DFT results

DFT-r2SCAN run on Pd6CuAg2Zn3 intermetallic (space group P-1) finished: average volume per atom = 14.7 Å3/atom
PET-MAD-S 1.6 (machine-learned potential) run on Hf2CS (space group R-3m) finished: minimum optical phonon frequency ω_min at the Γ point (imaginary modes negative) = 126.7 cm⁻¹
DFT-r2SCAN run on Zr2Y4C5N (space group Cm) finished: theoretical electronic band gap = 0.00 eV
HISS run on Ni2AuAg3 intermetallic (space group P4/mmm) (remark: doubtful) finished: average volume per atom = 16.1 Å3/atom
PBE0 run on In4C2SSe (space group I-4) finished: theoretical electronic band gap = 1.87 eV
SG4 run on BaCaF2 (space group C2/m) finished: average volume per atom = 25.8 Å3/atom
MACE-MPA-0 (machine-learned potential) run on Tl3YLa2S3TeSe2 (space group P1) finished: formation energy from the elements = -1.43 eV/atom
DFT-PBEsol run on ZnMgCd4Se5Te (space group Cm), biaxial ε_∥ = -3%, (001) plane finished: elastic strain energy = 10.38 meV/atom, mean in-plane stress σ_∥ (positive = tensile) = -2.030 GPa
PBEsol0 run on Sr5CdO6 (space group C2/m) finished: theoretical electronic band gap = 4.68 eV
DFT-HSE06 run on Mo2TiSiC4 (space group P3m1) (remark: without LO-TO splitting) finished: highest optical phonon frequency at Γ = 791 cm⁻¹
HISS run on BaSrNi4 (space group Immm) finished: average volume per atom = 20.6 Å3/atom
rVV10 run on magnesium calcium zinc oxide MgCaZn3O5 (space group Imm2) finished: formation energy from the elements = -2.10 eV/atom